{"formula": "InGaZnO4 in the amorphous state", "case": "H atom (neighbours Zn at 1.64 Å (which has 4 O), Zn at 1.77 Å (3 O); nearest O at 2.57 and 2.67 Å) at an O vacancy holding one H (charge -1; as H on metal; the missing O was bonded to 1 In, 1 Ga and 2 Zn; nearest metals Zn at 1.9 Å, Zn at 2.1 Å, In at 2.7 Å, Ga at 2.7 Å and Zn at 3.1 Å)", "xc": "r²SCAN", "remark": "such values missed their lab check, which had only other elements; a learned potential made the glass; metals trap two of the electrons, and in HSE06 such forms are almost never as stable as charge +1", "²H quadrupole coupling constant C_Q [MHz]": 0.060, "quadrupolar asymmetry": 0.21}